We ran r²SCAN on Ba5Sc2Sn2O11F2 in I4/mmm and found that its magnetic moment is 0.0 μB/atom.